DFT results

Ga2AlAsSb2 (space group Imm2, orthorhombic) by DFT (PBEsol) → hole mass (harmonic mean over directions) 0.088 m_e, shear modulus (Hill average) 33.73 GPa, Young's modulus (Hill average) 84.68 GPa, Poisson's ratio (Hill average) 0.255, Vickers hardness (empirical estimate) 5.092 GPa
NaNbS2 (space group P-6m2, hexagonal) by r2SCAN meta-GGA → formation energy -1.4 eV per atom
BaSrSi8O18 (space group P312, trigonal) by r2SCAN meta-GGA → formation energy -3.1 eV per atom
LiBaScSb2 (space group I-4m2, tetragonal) by HSE06 hybrid DFT → electron effective mass 0.33 electron masses